With r2SCAN+rVV10, we obtain for β-iron(II) selenide [P4/nmm] a maximum local magnetic moment of 3.05 Bohr magnetons, a spontaneous magnetization of 0.00 T and an energy of the lowest non-ferromagnetic order relative to the ferromagnetic state of -339.1 meV per magnetic atom. With r2SCAN+U, we obtain for V2MoO5 [Cc] (remark: the magnetic order is undecided) a maximum local magnetic moment of 1.46 Bohr magnetons, a spontaneous magnetization of 0.27 T and an energy of the lowest non-ferromagnetic order relative to the ferromagnetic state of -7 meV per magnetic atom. Calculations on Sr3MnO5 [Immm] with r2SCAN+U yield a maximum local magnetic moment of 2.57 Bohr magnetons, a spontaneous magnetization of 0.00 T and an energy of the lowest non-ferromagnetic order relative to the ferromagnetic state of -44 meV per magnetic atom. Calculations on V2GeN [P6_3/mmc] with r2SCAN meta-GGA yield a maximum local magnetic moment of 1.00 Bohr magnetons, a spontaneous magnetization of 0.00 T, an absolute spin polarisation at the Fermi level of 0.00 % and an energy of the lowest non-ferromagnetic order relative to the ferromagnetic state of -45 meV per magnetic atom. Calculations on ScTiO3 [R-3] with r2SCAN meta-GGA (remark: the magnetic order is undecided) yield a maximum local magnetic moment of 0.61 Bohr magnetons, a spontaneous magnetization of 0.21 T and an energy of the lowest non-ferromagnetic order relative to the ferromagnetic state of 1 meV per magnetic atom. Calculations on Ba2RuO6 [Imm2] with r2SCAN meta-GGA (remark: the magnetic order is undecided) yield a maximum local magnetic moment of 1.08 Bohr magnetons, a spontaneous magnetization of 0.18 T, an absolute spin polarisation at the Fermi level of 100 % and an energy of the lowest non-ferromagnetic order relative to the ferromagnetic state of 7 meV per magnetic atom. With r2SCAN meta-GGA, we obtain for Cu2RuO4 [P4_1] a maximum local magnetic moment of 1.22 Bohr magnetons, a spontaneous magnetization of 0.00 T and an energy of the lowest non-ferromagnetic order relative to the ferromagnetic state of -36 meV per magnetic atom. With r2SCAN meta-GGA, we obtain for Sr3Y2Si3 [P4/mbm] (remark: the magnetic order is undecided) a maximum local magnetic moment of 0.08 Bohr magnetons, a spontaneous magnetization of 0.02 T and an absolute spin polarisation at the Fermi level of 10 %.